Calculated properties

r2SCAN run on TiSi₂ (space group Cmcm), point defect Cᵢ, ground-state configuration, C adjacent to 3 Si and 2 Ti finished: d_min(C-Si) = 1.89 Å, d_min(C-Ti) = 2.00 Å, separation of the carbon atom from the closest ideal C-neighboring titanium lattice site = 1.79 Å